DFT results

[DFT (PBEsol)] La2Rh4ZnGa3 [P-4m2], neutral V(Ga) center (4-fold site), supercell size: 30 atoms: density of states N(E) averaged over approximately EF ± 0.4 eV = 0.505 states/eV per atom
[DFT (PBEsol)] Sr2Ir4CuSb3 [P-4m2]: density of states N(E) averaged over approximately EF ± 0.4 eV = 0.505 states/eV per atom
[WC] La3Pt2Si4 [C2/m], neutral V(Pt) center, supercell size: 27 atoms: density of states N(E) averaged over approximately EF ± 0.4 eV = 0.634 states/eV per atom
[MS2] anti-Th3P4-type Yb4As3, Sr(Yb) center, substituted fraction x = 1/16: density of states N(E) averaged over approximately EF ± 0.4 eV = 0.629 states/eV per atom